First-principles data

ωB97M-V/SMD//B3LYP-D4 run on the aqueous cleavage of the Sc-N bond of Sc(OH)2(H2O)-NHSc(OH)2(H2O) (a cluster model of ScN) by acid hydrolysis with H3O⁺, 3 further explicit waters, etchant at 1 mol/L, hydrolysis (remark: this method missed its lab check; the metal has fewer neighbors than in many solids, so may react far more easily than its film; the metal may hold too few waters; ωB97M-V's barriers on metals are below measured ones; forms with a further bridge, which can be much lower, were left out) finished: in vacuo electronic energy contribution to the free energy of activation at 25 °C = 39.0 kJ/mol, continuum solvation component of the Gibbs free energy barrier at 25 °C = 12.9 kJ/mol, ZPE part of the Gibbs barrier (25 °C) = 3.1 kJ/mol, thermal enthalpy term in the activation free energy at 25 °C = -4.9 kJ/mol, entropic barrier −TΔS‡ at 25 °C = 9.9 kJ/mol
r2SCAN+rVV10//rev-vdW-DF2 run on ZnCl adsorbed on Ir(111) (remark: the same calculation in rev-vdW-DF2 missed its lab check) finished: formation energy relative to Zn(s), HCl(g) and H2(g) = -1.90 eV
RPBE on r2SCAN geometries run on excess Rh atom in non-crystalline Ta50Si20N30, optimized from starting points in the largest free-volume pockets, avg. over sites (remark: not checked against measurements; a learned potential made the glass; the glass settled further at some sites) finished: solution energy referenced to bulk Rh = -0.68 eV
one-shot HSE06 on r2SCAN+rVV10 orbitals and geometries run on polar o-phase (Pca21) ZrO2 (111) film with 8 layers of metal ions and vacuum on both sides, polar axis along c, 4 H2O adsorbed on each surface and 1 H⁺ transferred from the positive to the negative surface per 46 Å² cell (remark: not checked against measurements; some molecules are loosely bound and turn easily; sensitive to the arrangement of H; the k-mesh can miss a band edge) finished: electron affinity χ of the positively poled surface, referenced to the bulk conduction band minimum = 1.44 eV, electron affinity of the P− face measured from the bulk E_C = 0.48 eV
HISS + transition-state theory with a kT/h prefactor run on Si_2O≡Si• center near the interface in model 2 of HfO2/SiO2 on Si(001), 0.5 Å into the Si from interface 1, the upper (001) face of Si against SiO2, total charge +1, reaction: Si-H + H on an anion → bare Si + H2 (remark: one path at one site in one model; the reactants have a lower arrangement; the same calculation in HSE06 missed its lab check) finished: log10 of the ZPE-corrected forward rate constant in s⁻¹ at 125 °C = 2.8, log10 of the ZPE-corrected forward rate constant in s⁻¹ at 400 °C = 7.1
transition-state theory on HSE06-D3(BJ)//r2SCAN+rVV10 run on methylated amorphous SiO2 with 2.8 Si-CH3/nm² and 1.4 OH/nm² (model of SiOCH), pentakis(dimethylamido)tantalum adsorbed, A = 1.45 nm² per cell (remark: not checked against measurements; one patch of a glass that a learned potential made; the slab may have a lower form) finished: Arrhenius activation energy of molecular desorption at 250 °C = 0.93 eV, log10 of the rate constant for non-dissociative desorption in s⁻¹ at 150 °C = 8.6, log10 of the rate constant for non-dissociative desorption in s⁻¹ at 250 °C = 10.7, log10 of the rate constant for non-dissociative desorption in s⁻¹ at 350 °C = 12.1, log10 of the rate constant for non-dissociative desorption in s⁻¹ at 450 °C = 13.1
LC-ωPBE-D3(BJ)/SMD//B3LYP-D4 with no outer waters and a literature proton hydration energy run on aqueous half-reaction [MnF3(H2O)3] + e⁻ ⇌ [MnF3(H2O)3]⁻ (remark: the same calculation in ωB97M-V/SMD missed its lab check; the method's mean absolute error on like measurements is 0.44 V) finished: standard reduction potential vs. SHE = 0.12 V
DD-PBE0 on HSE06 geometries run on 4H-SiC (No. 186), Fe_Si, 4H polytype, charge -1, spin 5/2, on the hexagonal site of Si, about C3v symmetry, nucleus: Si with 4 C at 1.85 to 1.90 Å, 3.08 Å from the atom with the most spin, mean of 3 alike (remark: the isotropic part lacks core polarization) finished: ²⁹Si Fermi contact term = -3.21 MHz, silicon-29 dipolar hyperfine coupling constant (A∥ − A_iso)/2 = -0.65 MHz